Calculated properties

crystal	space group	case	method	remark	magnetic moment of S (on the site nearest the fault plane) [μB]	magnetic moment of S (far from the fault) [μB]
Ti (titanium)	P63/mmc	S on Ti's site at the top of the slip by 1/3[-12-10] on (10-10)	r²SCAN	this method probably overstates the magnetism	0.04	0.00